Calculated properties

With SevenNet-0 (machine-learned potential), we obtain for rhombohedral Na₅CuSb₂ (R-3m) a cell volume per atom of 26.4 Å3/atom. With DFT-PBEsol, we obtain for the neutral Ga vacancy (VGa) in orthorhombic InGaPAs (I2₁2₁2₁) (calculated in a cell of 32 atoms) an average outward displacement of the defect's nearest neighbors of -0.242 Å and a maximum displacement of a host atom from its unrelaxed position of 0.393 Å.